DFT results

BaAg2SnS2Te2 [C2] by HISS+SOC -> electron effective mass 0.45 mₑ
ScAgS$_2$ [#156] by r²SCAN -> electron effective mass 0.93 mₑ
In$_2$GaBP$_3$Sb [#38] by TM (remark: doubtful: the cell isn't fully relaxed) -> electron effective mass 0.22 mₑ
ZnSnAsSb [#9] by HSE06 -> electron effective mass 0.03 mₑ
Lu$_3$GaAlN$_5$ [#107] by HSE06 -> electron effective mass 0.20 mₑ
Pb$_2$MgS$_3$ [#164] by r²SCAN -> electron effective mass 0.30 mₑ
RbNaCdS2 [I-4m2] by TPSS -> electron effective mass 0.26 mₑ
SrCaAgSb [F-43m] by mTASK (remark: doubtful) -> electron effective mass 0.18 mₑ
BiAsTe$_3$ [#8] by r2SCAN+rVV10 -> electron effective mass 0.17 mₑ
Ba$_3$In$_4$O$_9$ [#155] by PBEsol -> electron effective mass 0.26 mₑ
Al$_6$SbAs$_5$ [#8] by HSE06 (remark: doubtful) -> electron effective mass 0.21 mₑ
NbOIBr$_2$ [#5] by optB88-vdW -> electron effective mass 3.71 mₑ
LiBeAs [P63mc] by BEEF-vdW -> electron effective mass 0.42 mₑ
LaYCu$_2$O$_4$ [#164] by TM -> electron effective mass 0.85 mₑ
YGaAl$_2$N$_4$ [#111] by r²SCAN -> electron effective mass 0.25 mₑ
Cs$_2$TiTeO$_6$ [#225] by r²SCAN -> electron effective mass 0.44 mₑ
Mg$_2$Pb$_2$Se$_3$Te [#8] by PBEsol (remark: doubtful) -> electron effective mass 0.18 mₑ
NaCuHgHfSSe$_3$ [#1] by r²SCAN -> electron effective mass 0.54 mₑ
SrTaNO$_2$ [#108] by PBEsol -> electron effective mass 0.52 mₑ
CaAu$_2$GeS$_4$ [#23] by LDA (remark: doubtful: it relaxed to a cell whose proportions differ from the given one's by over 8%) -> electron effective mass 0.26 mₑ
Sc7AlN8 [I4/mmm] by r²SCAN -> electron effective mass 0.25 mₑ
KAgHfF$_6$ [#149] by HSE06 -> electron effective mass 0.70 mₑ
ordered Sc$_2$Te$_{2.5}$Se$_{0.5}$ [#5] by AM05 (remark: doubtful) -> electron effective mass 0.69 mₑ
K$_2$Na$_2$Cu$_4$TeSe$_3$ [#8] by r2SCAN+D3(BJ) -> electron effective mass 0.12 mₑ
K$_3$TaSeTe$_3$ [#160] by TASK -> electron effective mass 1.25 mₑ
CsRb$_2$I$_3$ [#164] by N12 -> electron effective mass 0.35 mₑ
K3Na2AgTe3 [Amm2] by PBEsol -> electron effective mass 0.15 mₑ
SnGe2Si6C [Cm] by PBEsol (remark: doubtful: the gap is so narrow that the bands may be inverted) -> electron effective mass 0.27 mₑ
MgCaSe2 [R3m] by mBJ -> electron effective mass 0.32 mₑ
ZrPt$_2$S$_2$Se$_4$ [#12] by r2SCAN+SOC (remark: doubtful) -> electron effective mass 0.79 mₑ
AgInSiSe$_4$ [#82] by r²SCAN -> electron effective mass 0.20 mₑ
RbCu$_3$OSe [#156] by PBEsol -> electron effective mass 0.47 mₑ